Simulation summary

1. indium gallium oxide (amorphous, 3 In per 1 Ga), In atom (bonded to 6 O; 3.32 Å from the defect) at interstitial H (charge +1; as a hydroxyl; nearest metals Ga at 2.4 Å, In at 2.5 Å, Ga at 2.5 Å, In at 2.6 Å and In at 3.3 Å): DFT-r2SCAN (remark: such values missed their lab check, which had only other elements; a learned potential made the glass; the sign means little, as η is near 1) quadrupole coupling C_Q of ¹¹⁵In 141 MHz, field-gradient asymmetry η 0.98
2. SiOBr⁻ formation by electron attachment to gas-phase Si(O)HBr with loss of a neutral hydrogen atom: r2SCAN-D4//ωB97X-D3(BJ) (remark: not checked against measurements) thermochemical threshold energy at 0 K 0.27 eV
3. the gas-phase dissociative ionization e⁻ + SiMe(NHMe) → SiMe + NHMe⁺ (rearranged) + 2 e⁻: ωB97M-V//ωB97X-D3(BJ) (remark: not checked against measurements) thermochemical threshold energy at 0 K 10.29 eV
4. gaseous Mg(EtCp)2, name: bis(ethylcyclopentadienyl)magnesium: binary-encounter-Bethe (BEB) theory on Hartree-Fock orbitals with an ωB97M-V threshold (remark: not checked against measurements) peak total electron-impact ionization cross section 34.3 Å², electron energy at the peak of the ionization cross section 72 eV
5. layered hexagonal (held flat) ZnO with uncompensated vacancies on 6.25% of the O sites, σ = 0, Zn48O45 supercell: r2SCAN+rVV10 effective coordination number of Zn 4.1, mean bond length of Zn 2.021 Å, effective coordination number of O 4.3, mean bond length of O 2.017 Å
6. atomic sulfur on the aluminum-terminated (110) facet of the CuAl2 θ phase (one adatom per cell), cut with its top layer 1.35 Å above the next (Al) layer, termination variant 1, 163 Å² surface cell: DFT-r2SCAN mean Al-S bond length between added atoms and the substrate 2.23 Å
7. hexagonal cobalt metal in P6_3/mmc, cleavage on the (10-10) plane: DFT-PBEsol (remark: this method missed its lab check; leaves out plastic flow and lattice trapping) Griffith mode-I fracture toughness (lowest over the crack front's directions) 1.34 MPa m^0.5, Griffith mode-I fracture toughness (highest over the crack front's directions) 1.38 MPa m^0.5
8. OH-terminated m-HfO2(-111) (terminal OH: 2.3 nm⁻², bridging OH: 2.3 nm⁻²), surface Hf atom (bonded to 6 O, and to Br of the adsorbate; 2.0 Å below the adsorbate-free surface's top heavy atom) beside reacted HBr (split into Br (on Hf) and H (on O)), adsorbed at a surface density of 0.76 × 10¹⁴ per cm²: r2SCAN ΔSCF on r2SCAN+rVV10 geometries (remark: its lab check passed, but had no case like this; other products may be lower; less sure for a transition metal in a compound) core-level Hf 4f7/2 binding-energy shift (relative to the substrate's own line) 0.15 eV, initial-state part of the Hf 4f7/2 shift (relative to the substrate's own line) 0.15 eV, final-state (screening) part of the Hf 4f7/2 shift (relative to the substrate's own line) 0.00 eV